First-principles data

Na_i point defect near the SiO2-on-Si3N4 interface, 2.9 Å into the amorphous SiO2 from interface 2, bonded to 6 O at charge +1 by TASK (remark: one site in one model; shallow levels aren't counted) → stable charge state across the a-Si3N4 band gap 1 e